Simulation summary

When Si0.25Ge0.75/Si0.46875Ge0.53125 on Si0.25Ge0.75(001) is calculated with HSE06 with spin–orbit coupling, the conduction band offset ΔE$_{c}$ (positive if lower in Si$_{0.25}$Ge$_{0.75}$) is -0.228 eV, the valence band offset ΔE$_{v}$ (positive if lower in Si$_{0.46875}$Ge$_{0.53125}$) is 0.140 eV, the calculated energy gap of Si$_{0.25}$Ge$_{0.75}$ is 0.925 eV and the calculated energy gap of Si$_{0.46875}$Ge$_{0.53125}$ is 0.836 eV. We ran r2SCAN+rVV10 on the TaN-terminated ε-TaN-structured TaN(0001)–Cu(001) interface and found that its interfacial work of separation is 2.30 J m-2, its W$_{ad}$ (capped at 2γ_metal) is 2.30 J m-2, its equilibrium wetting angle θ$_{eq}$ is 82 degrees and its interfacial separation is 1.99 angstrom. We ran r2SCAN with HSE06 band edges on the a-ZrO$_{2}$/crystalline AgPt interface, interfacial oxygen 7 nm⁻² (remark: a learned potential made the glass; doubtful) and found that its hole Schottky barrier is 1.559 eV. We ran r2SCAN with HSE06 band edges on the Si(100)/La$_{5}$Si$_{3}$ interface (remark: this method failed its lab check) and found that its electron Schottky barrier is 0.24 eV and its hole Schottky barrier is 0.88 eV.